W2Ta5 (space group R-3m) by PET-OMAD-S (machine-learned potential) => shear modulus (Hill average) 42.12 GPa, Young's modulus (Hill average) 118.1 GPa, elastic constant C11 255.0 GPa, elastic constant C12 176.0 GPa, elastic constant C13 166.6 GPa, elastic constant C33 271.8 GPa